Computed values

Q: What does transition-state theory on RPBE//r2SCAN+rVV10 give for the reaction SiH2Cl* → SiHCl* + H* (decomposition of an adsorbed fragment; the group's H moves to a surface Si atom that is two bonds from its site, and its Si atom bonds to a surface Si atom that is bonded to its site) at two neighbouring rebonded atoms at a step's foot (Si-SiH2Cl and Si-Cl) on otherwise clean Si(001)-(2×1) with rebonded SB step edges (4.73 nm² supercell) (remark: r2SCAN+rVV10 missed its lab check on barriers; a bare dimer is flat rather than buckled in some state; its electronic state is in doubt; the steps were kept buckled, though a level form with spins is lower in some methods)?
A: The decadic logarithm of the kinetic constant for passing over the barrier, k in s⁻¹, at 400 °C is 8.8, the decadic logarithm of the kinetic constant for passing over the barrier, k in s⁻¹, at 600 °C is 9.8, the decadic logarithm of the kinetic constant for passing over the barrier, k in s⁻¹, at 800 °C is 10.4 and the decadic logarithm of the kinetic constant for passing over the barrier, k in s⁻¹, at 1000 °C is 10.8.